DFT results

r²SCAN, at 300 K with vibrations run on Sc2InAl2 [P4/mbm] finished: V(300 K) from r2SCAN with phonon contributions = 20.89 Å³/atom
r²SCAN+rVV10, at 300 K with vibrations run on rhombohedral ScInTe3 [R3m] finished: V(300 K) from r2SCAN with phonon contributions = 33.32 Å³/atom
r²SCAN, at 300 K with vibrations run on tetragonal Nb9Co4Ge [I4/mcm] finished: V(300 K) from r2SCAN with phonon contributions = 15.70 Å³/atom
r²SCAN+rVV10, at 300 K with vibrations run on trigonal Sb3Te2 [P-3m1] finished: V(300 K) from r2SCAN with phonon contributions = 32.48 Å³/atom
r²SCAN, at 300 K with vibrations run on orthorhombic Hf3Co4Si4 [Immm] finished: V(300 K) from r2SCAN with phonon contributions = 13.84 Å³/atom
r²SCAN+rVV10, at 300 K with vibrations run on trigonal SbTe [P-3m1] finished: V(300 K) from r2SCAN with phonon contributions = 32.86 Å³/atom
r²SCAN, at 300 K with vibrations run on monoclinic Ni7Ir3 [C2/m] finished: V(300 K) from r2SCAN with phonon contributions = 11.97 Å³/atom
r²SCAN, at 300 K with vibrations run on orthorhombic ScCo2Sn2 [Pmmn] finished: V(300 K) from r2SCAN with phonon contributions = 17.83 Å³/atom